Formula  Case  Method  Remark  Shortest Ru_ads–Ru_surf distance [angstrom]  d(C_ads–Ru_surf), shortest [angstrom]  Maximum Ru–C bond distance in the adsorbate [angstrom]  Longest C-C bond length in the adsorbate [angstrom]
Ru(C6H6)(chd) adsorbed on Ru(10-15) precovered with 5.9 O per nm²  1.69 nm² cell, chd: 1,3-cyclohexadiene  rev-vdW-DF2  the layer rearranges into a higher form than its reference, and a lower one may exist; an adsorbate's ring lies on the surface, and has nearly left its metal; the search may have missed a lower arrangement of the layer  2.67  2.17  2.31  1.54